Calculated properties

| Compound | Symmetry | Case | Theory | Remark | Result |
|---|---|---|---|---|---|
| SiC | P6$_3$mc, hexagonal | single-layer Shockley stacking fault, (3,1) in Zhdanov's notation, in the (0001) plane, 4H polytype, Zhdanov numbers counted towards the Si face, under 2% compressive biaxial strain in the plane, repeated every 51 Å | r2SCAN | not checked against measurements; a shift away from the gap comes only from the repetition | calculated narrowing of the energy gap E$_g$ 0.142 eV; valence band maximum relative to that of the perfect crystal -0.003 eV; conduction band offset relative to the perfect crystal (positive upward) -0.144 eV |
| Zn substituting for one Rh atom at a depth of 2.3 Å in Al/Rh-terminated RhAl(110) | - | - | rev-vdW-DF2 | this method missed its lab check on pure metals | Zn-for-Rh substitution energy vs. solid zinc and rhodium 1.94 eV; impurity segregation energy, E(this site) − E(same site type 4.3 Å deep) -0.63 eV |